DFT results

compound, case, functional, density of electronic states g(E) within roughly 0.2 eV on either side of the Fermi level [states/eV per atom]
SnZrTaSe6, sheet, PBE, 0.253